Ba2GaBiO [P2_1/m, No. 11] | r2SCAN+rVV10 | Pugh's ductility index (B/G): 1.80 | longitudinal sound velocity vL: 3.20 km/s | transverse sound velocity: 1.81 km/s | average elastic wave velocity vm: 2.01 km/s | TD: 191 K | κL,min: 0.39 W/mK
RbAuI2 [R-3m] | r2SCAN+rVV10 | energy above the convex hull: 169 meV/atom | E_coh: 2.62 eV per atom | volumetric mass density: 3.82 g/cm^3 | ΔHf (incl. SOC): -0.700 eV per atom
Cs2LiTlBi2 [Ibam, No. 72] | HSE06 | calculated E_gap: 0.12 eV
NaMgGa(SO4)3 [R3c, No. 161] | r2SCAN | volume per atom: 12.5 Å³ per atom
CrNi5 [P-62m, No. 189] | r2SCAN | slope of ln(magnetic moment) vs. ln(volume): 0.90 | B: 201 GPa
Mg6ZnIn2 [P-62m, No. 189] | r2SCAN | free-carrier plasma frequency: 5.93 eV | square root of the mean-square Fermi velocity: 8.38 ×10⁵ m/s | bulk resistivity × electron mean free path: 12.7 ×10⁻¹⁶ Ω m² | lowest plasma frequency ωp: 5.02 eV | largest intraband plasma frequency: 7.44 eV | electrical resistivity times electron mean free path (ρ·λ) for transport along the best axis: 9.43 ×10⁻¹⁶ Ω m²
Mn4InSnC2 [P-6m2, No. 187] | r2SCAN | volume per atom: 13.2 Å³ per atom
ZnMnSnO4 [P4_122, No. 91] | r2SCAN+U | in-plane (ab) electron effective mass: 0.28 m_e | me*[001]: 0.29 m_e
CuAu3F9 [C222_1, No. 20] | r2SCAN | electron effective mass: 1.30 m_e
mozartite CaMnSiO4(OH) | r2SCAN+U | hole effective mass along c: 1.5 m_e | hole effective mass along b: 1.9 m_e | hole effective mass along [100]: 2.0 m_e
Zr2Se3 [C2/c, No. 15] | r2SCAN | elastic stiffness constant C11: 133 GPa | elastic stiffness constant C12: 41.2 GPa | elastic stiffness constant C13: 54.0 GPa | elastic stiffness constant C22: 146 GPa | elastic stiffness constant C23: 59.5 GPa | elastic stiffness constant C33: 125 GPa
CrRh5Zn2 [I4/mmm, No. 139] | r2SCAN | free-carrier plasma frequency: 4.40 eV | square root of the mean-square Fermi velocity: 3.97 ×10⁵ m/s | bulk resistivity × electron mean free path: 11.0 ×10⁻¹⁶ Ω m² | lowest plasma frequency ωp: 3.86 eV | largest intraband plasma frequency: 4.64 eV | electrical resistivity times electron mean free path (ρ·λ) for transport along the best axis: 10.2 ×10⁻¹⁶ Ω m²
Ho5In3 [P63/mcm] | r2SCAN | In-site Vzz: 15.6 ×10²¹ V/m² | asymmetry parameter of the electric field gradient at In: 0.23 | In quadrupolar coupling magnitude: 290 MHz | highest In NQR frequency: 48.2 MHz
MnPd9Sb2 [P4/mmm, No. 123] | r2SCAN | 3d-projected electron count per Mn site in the occupied bands: 5.4 | centroid of the occupied Mn 3d PDOS (EF = 0): -3.03 eV | 4d-projected electron count per Pd site in the occupied bands: 9.4 | centroid of the occupied Pd 4d PDOS (EF = 0): -2.84 eV | 5s-projected electron count per Sb site in the occupied bands: 1.6 | centroid of the occupied Sb 5s PDOS (EF = 0): -9.89 eV
CsLiP2O6 [Fdd2, No. 43] | HSE06 | calculated E_gap: 7.29 eV
La2Ni2Zn3Al [Cm, No. 8] | r2SCAN | La 5d PDOS at EF (states/eV/La atom): 0.51 | La 4f PDOS at EF (states/eV/La atom): 0.077 | Ni 3d PDOS at EF (states/eV/Ni atom): 0.26 | Zn 3d PDOS at EF (states/eV/Zn atom): 0.008 | Al 3p PDOS at EF (states/eV/Al atom): 0.39